Simulation summary

Formula; Space group; Method; Remark; Enthalpy of mixing ΔH_mix from the C2/m end members K2MoCl4Br2 and Rb2MoCl4Br2 [meV/atom]
RbKMoCl4Br2; C2; PBEsol; doubtful: the cell and its end members may not have kept one structure; 1.438